r²SCAN+rVV10 run on (101)-oriented α-cristobalite SiO2 with 4.9 single surface silanol groups per square nanometer, etch step (*O)3Ge(OH) + HF(g) + H2O(g) → (*O)3GeF + H2O(g) + H2O(g) (HF replacing OH, with H2O as the proton's relay; Ge in place of the reacting Si atom), 1.63 nm² cell finished: change in perpendicular dipole moment per cell from the starting surface to the end of the step (positive towards the vacuum, any evolved gas removed) = 0.00 e Å
HSE06 on r²SCAN+rVV10 geometries run on noncentrosymmetric orthorhombic Pca2₁ polymorph of HfO2, clamped to the polar phase's (011) plane at +2% biaxial strain, in its own lowest orientation (remark: not checked against measurements) finished: energy difference from the polar Pca2_1 film, E − E_film(Pca2_1) = -0.1 meV per formula unit
DFT (r2SCAN) run on non-crystalline InGaZnO4, O atom (bonded to 1 In, 1 Ga and 2 Zn; 2.90 Å from the defect) at interstitial H (charge +1; as a hydroxyl; nearest metals Zn at 2.3 Å, Zn at 2.4 Å, Zn at 2.5 Å, In at 2.5 Å and In at 2.7 Å) (remark: such values missed their lab check; a learned potential made the glass) finished: ¹⁷O quadrupole coupling constant (C_Q) = -2.86 MHz, EFG tensor asymmetry = 0.57
r²SCAN-D4//ωB97X-D3(BJ) run on gas-phase dissociative ionization e⁻ + VMe2 → VMe + CH3⁺ + 2 e⁻ (remark: not checked against measurements) finished: thermodynamic threshold energy at 0 K = 12.44 eV